Y2TiSnO7 in No. 74 by r2SCAN (remark: has imaginary modes) → frequency of the most unstable phonon mode -86 cm⁻¹, frequency of the highest phonon mode 804 cm⁻¹
antimony(III,V) oxide in No. 52 by r2SCAN (remark: has imaginary modes) → frequency of the most unstable phonon mode -66 cm⁻¹, frequency of the highest phonon mode 826 cm⁻¹